DFT results

formula	case	theory	remark	result
monoclinic (P21/c) HfO2 with Bi on 12.5% of the cation sites and compensating vacancies on 3.12% of the O sites	stress-free, one quasi-random Hf28Bi4O62 cell	r2SCAN+rVV10	-	mean Born effective charge of Bi 4.38 e; mean Born effective charge of Hf 5.18 e; mean Born effective charge of O -2.62 e
reaction Mo(N(CH3)2)4(g) + 3 Zn(C2H5)2(g) → Mo(s) + 3 Zn(g) + HN(CH3)2(g) + 15/2 C2H4(g) + 3 HCN(g) + 7 H2(g)	-	r2SCAN+rVV10//rev-vdW-DF2	this method missed its lab check, putting depositions too far uphill	electronic reaction energy 14.62 eV; reaction free energy with each gas at 1 bar (200 °C) 1.50 eV; reaction free energy with each gas at 1 bar (300 °C) -0.82 eV; reaction free energy with each gas at 1 bar (400 °C) -3.14 eV